Computed values

Calculations on the Al2Ga2GeO8(001) surface (C2/m, no. 12) (thickness t = 22.9 Å) with MACE-MPA-0+D3(BJ) (machine-learned potential) yield a surface energy of 1.51 J/m².